First-principles data

r2SCAN gives Pd2SrGeSb (space group P4/nmm) an intensity reflection coefficient at 450 nm of 34 %, an intensity reflection coefficient at 550 nm of 63 %, an intensity reflection coefficient at 633 nm of 66 % and an intensity reflection coefficient at 650 nm of 66 %. r2SCAN gives Sc6Co5Cu (space group Immm) a product of resistivity and electron mean free path along the least favourable axis of 16.8 ×10⁻¹⁶ Ω m² and a transport spin polarization Pt of 77 %. r²SCAN+rVV10 gives Cs2PbNp2Se6 (space group C2/m) a ΔHf of -1.47 eV/atom. r2SCAN gives Ga2Pt3Mg (space group P6/mmm) an average Bader volume per Mg atom of 7.7 Å3, an average Bader volume per Pt atom of 23.9 Å3 and an average Bader volume per Ga atom of 13.7 Å3.